DFT results

## a-InGaZnO (In:Ga:Zn = 1:1:2), O atom (bonded to 2 In and 2 Zn; 3.85 Å from the defect) at an O vacancy holding two H (charge 0; as two H on metals; the missing O was bonded to 1 In and 3 Zn; nearest metals Zn at 1.8 Å, In at 2.1 Å, Zn at 2.1 Å, Zn at 2.6 Å and Zn at 3.5 Å)
DFT (r2SCAN) results
remark: such values missed their lab check; a learned potential made the glass
¹⁷O quadrupolar coupling constant C_Q: -2.11 MHz
EFG asymmetry parameter η: 0.65